First-principles data

1. BGeTa2 (No. 194): DFT (r2SCAN) shear modulus μ 84 GPa, elastic modulus (E) 221 GPa
2. Ga16La7MoO36 (No. 8): DFT (r2SCAN) shear modulus μ 53 GPa, elastic modulus (E) 139 GPa
3. Cu3Er2RbSe5 (No. 63): DFT (r2SCAN) shear modulus μ 32 GPa, elastic modulus (E) 79 GPa
4. Au3GaMg2 (No. 164): DFT (r2SCAN) shear modulus μ 17 GPa, elastic modulus (E) 48 GPa
5. GaSb (P4/nmm): r2SCAN+rVV10 shear modulus μ 12 GPa, elastic modulus (E) 33 GPa [experiment: GaSb (F-43m): Young's modulus = 85 GPa (polycrystal, 298 K); GaSb (phase not stated): shear modulus = 34.2 GPa (isotropic average)]
6. Cu3Ga (No. 59): DFT (r2SCAN) shear modulus μ 48 GPa, elastic modulus (E) 130 GPa
7. Al2IrO6 (No. 150): DFT (r2SCAN) shear modulus μ 127 GPa, elastic modulus (E) 320 GPa
8. Au3In20NbSe32 (No. 8): r2SCAN+rVV10 shear modulus μ 13 GPa, elastic modulus (E) 34 GPa
9. BiNi6Pr12 (No. 204): r2SCAN+rVV10 shear modulus μ 13 GPa, elastic modulus (E) 37 GPa
10. TaW7 (No. 123): DFT (r2SCAN) shear modulus μ 146 GPa, elastic modulus (E) 377 GPa
11. As3Ba (No. 12): r2SCAN+rVV10 shear modulus μ 26 GPa, elastic modulus (E) 64 GPa
12. Dy2Ir2Sn (No. 15): DFT (r2SCAN) shear modulus μ 40 GPa, elastic modulus (E) 109 GPa
13. C4MoTa4 (No. 87): DFT (r2SCAN) shear modulus μ 196 GPa, elastic modulus (E) 480 GPa
14. Ir4Sc3Zn (No. 123): DFT (r2SCAN) shear modulus μ 90 GPa, elastic modulus (E) 232 GPa
15. CeN2Th (No. 166): DFT (r2SCAN) shear modulus μ 84 GPa, elastic modulus (E) 210 GPa
16. yttrium monoxide (YO) (No. 166): DFT (r2SCAN) shear modulus μ 52 GPa, elastic modulus (E) 136 GPa